formula  symmetry  method  result
monoclinic chromium tantalum telluride (CrTa2Te6)  C2/m  r2SCAN+rVV10  absolute value of the spin moment μ_S at the Cr site (SOC included) 3.01 μB
monoclinic C14H14AgClN4O6  C2/c  r2SCAN+rVV10  energy above the convex hull 424 meV per atom; cohesive energy E_c 4.70 eV per atom; density 2.10 g/cc